First-principles data

| Formula | Space group | Case | Functional | Result |
|---|---|---|---|---|
| Ag4MnO3 | Ama2 | - | PBE+U | cell volume per atom 15.8 Å³/atom |
| KCo2Zn9 | P6/mmm | at 9 GPa | PBEsol | computed bandgap energy 0.00 eV |
| tetragonal TaAs (tantalum arsenide) | I41md | -0.75% isotropic strain within the (001) plane | SevenNet-0+D3(BJ) (machine-learned potential) | energy relative to the unstrained structure 1.535 meV/atom; half-trace of the in-plane stress tensor (compression negative) -1.867 GPa |
| orthorhombic Hg2 S2 Se1 Sn2 Te1 | Pmm2 | - | PBE | mass density 7.174 g/cm3; mean nearest-neighbour (NN) spacing 2.803 Å; lattice constant a 4.094 Å; cell length b 6.119 Å; c-axis lattice parameter 16.80 Å; mean bond length between the Hg site and its 6 nearest neighbours 2.979 Å |
| hexagonal As2 Se1 Zn4 | P-6m2 | - | PBEsol | density of electronic states g(E) within roughly 0.2 eV on either side of the Fermi level 0.071 states/eV per atom |
| Mo2CoNiSi2 | R-3m | - | LDA | cell volume per atom 14.0 Å³/atom |
| trigonal Mo1 Se2 Te2 W1 | P3m1 | - | PBE+D3(BJ) | computed Eg (direct) 1.193 eV |
| orthorhombic BaI2 | Pnma | +1.5% uniaxial strain along [100] | PBE0 | computed Eg (direct) 5.138 eV |
| rhombohedral Eu2 O1 Se1 | R-3m | - | SevenNet-0 (machine-learned potential) | ΔEf -2.28 eV per atom |
| orthorhombic Mo3 S6 Te2 W1 | Imm2 | +3% isotropic strain within the (010) plane | rev-vdW-DF2 | energy relative to the unstrained structure 23.91 meV/atom; half-trace of the in-plane stress tensor (compression negative) 6.204 GPa |
| tetragonal C1 N1 Nb2 | P4/nmm | - | r2SCAN | cell volume per atom 11.0 Å³/atom |
| tetragonal F2 S2 Yb1 Zr1 | P4mm | - | PBEsol | density of electronic states g(E) within roughly 0.2 eV on either side of the Fermi level 0.069 states/eV per atom |
| cubic O6 Sn1 Sr1 Ti1 Zr1 | F-43m | - | MACE-MPA-0 (machine-learned potential) | ΔEf -2.86 eV per atom |
| orthorhombic ordered Ga0.8Al0.2P | Imm2 | - | GLLB-SC | effective mass of electrons 0.34 m_e |
| cubic Ba1 Hf1 Nb1 O6 Sr1 | F-43m | - | SCAN | cell volume per atom 13.7 Å³/atom |
| monoclinic Rb4Pd3Ni3S8 (rubidium palladium nickel sulfide) | C2 | +1% isotropic strain within the (001) plane | SevenNet-0 (machine-learned potential) | cell volume per atom 25.1 Å³/atom |